First-principles data

neutral complex [Ru(CH$_2$N$_5$)(OH)(H$_2$O)$_4$] in water, octahedral, singlet, ligand bound by 1 ring N; ligand, in any protonation state: 5-aminotetrazolate by B3LYP-D4/C-PCM with 12 explicit outer waters → mean bond length from Ru to the ligand's ring N 2.000 Å, mean bond length from Ru to hydroxide 2.111 Å, mean bond length from Ru to water 2.172 Å, number of hydrogen bonds donated to the outer waters 7, number of hydrogen bonds accepted from the outer waters 9